Simulation summary

1. tetragonal (P42/nmc) ZrO2 with N on 1.56% and Cl on 1.56% of the anion sites, Zr32O62NCl cell at its equilibrium lattice parameters: LDA (remark: the same calculation in r2SCAN+rVV10 missed its lab check) energy relative to the polar Pca21 phase 30.5 meV per formula unit